compound	space group	method	remark	result
TiSe	Pnma	PBE	doubtful: the average over energy may be far from the value at the Fermi level itself, and can even change the other way	electronic density of states near the Fermi level (within about 0.4 eV) 0.616 states/eV per atom
CoPtCu2	P4mm	PBE	-	formation energy per atom -0.01 eV atom⁻¹